Computed values

Calculations on the band of the bend of OH bonded to two Hf (the highest in wavenumber of 4 such; one mode per cell) at the reacting site after the step O-H* + MoO2Cl2 → O-MoO2Cl* + HCl on hydroxylated (001) face of monoclinic-phase HfO2 with bridge-bonded OH at an areal density of 7.6 nm⁻² (1.1 nm² per periodic cell) with PBEsol (remark: such values missed their lab check in r2SCAN+rVV10; the product may have lower forms) yield a harmonic frequency of 1242 cm⁻¹.
Calculations on the (N_Ge–Al_Ge) defect complex in diamond-cubic Ge [Fd-3m, no. 227] (at the measured lattice, charge 0, C3v symmetry, local vibrational mode: the 2nd highest of 4, 2-fold degenerate) with HSE06 yield a harmonic mode frequency ω (64-site supercell, Brillouin zone sampled at one point) of 418 cm⁻¹.
Calculations on the band of the O-H stretch of hydrogen-bonded OH bonded to Si (the highest in wavenumber of 3 such; one mode per cell) at the reacting site after the step O-H* + SiMe3(NC4H8) → O-SiMe2(NC4H8)* + CH4 on a-SiO2 with 4.1 surface OH sites per nm² (1.5 nm² per periodic cell) with r²SCAN+rVV10 (remark: such values missed their lab check in r2SCAN+rVV10; one small patch, and a learned potential made the glass; the product may have lower forms) yield a harmonic frequency of 3418 cm⁻¹ and a harmonic wavenumber after deuteration (H → D) of 2490 cm⁻¹.
With PBEsol, we obtain for the band of the bend of CH bonded to two C, Ir and Pt (mixed with the rock of CH2 bonded to C and Ir; the 4th highest in wavenumber of 4 such; 2 modes per cell) at the reacting site after the step Pt(MeCp)Me3 → C9H15Pt* + H* (Pt(MeCp)Me3 dissociates at a C-H bond of the ring's methyl) on O/Ir(111) at θ = 1/4 ML, fcc hollow sites, (2×2) (1.0 nm² per periodic cell) (remark: such values missed their lab check in r2SCAN+rVV10; the product may have lower forms) an intensity-weighted average harmonic wavenumber of 735 cm⁻¹.